1. Ge₂HfSiN₄O₂ [P1], uniaxially strained by +1% along [010]: GGA-PBEsol effective mass of electrons 0.44 mₑ
2. ordered Sn₀.₂₅Ge₁.₇₅C [Cm]: GFN1-xTB (tight binding) density of states within about 0.4 eV of the Fermi energy 0.160 states/eV per atom
3. WTi3C4 [R-3m], +1% biaxial strain in the (0001) plane: GGA-PBEsol cell parameter a 3.070 Å, unit-cell edge length c 29.74 Å, calculated density 7.707 g/cc, average nearest-neighbour interatomic distance 2.158 Å, minimum first-shell coordination distance d_min of C 2.152 Å, longest C–neighbour distance in the first coordination sphere 2.172 Å
4. CoFe₃B₄ [Imm2]: GGA-PBE total magnetic moment per atom 0.51 Bohr magnetons per atom
5. RuZrN₂ [R-3m]: PET-OMat-S (machine-learned potential) average volume per atom 10.7 A^3/atom
6. ordered In₀.₂₅Ga₀.₇₅Se₀.₅S₀.₅ [P3m1]: PET-OMat-S+D3(BJ) (machine-learned potential) enthalpy of formation -0.59 eV atom⁻¹
7. ordered Ga₀.₂₅Al₀.₇₅N [Pm]: r2SCAN meta-GGA lowest optical phonon frequency at Γ (imaginary shown as negative) 181.0 cm^-1, mean high-frequency relative permittivity 4.472, isotropically averaged refractive index n(λ → ∞) 2.115
8. Si₄C [Cm]: Tersoff (force field) average volume per atom 15.7 A^3/atom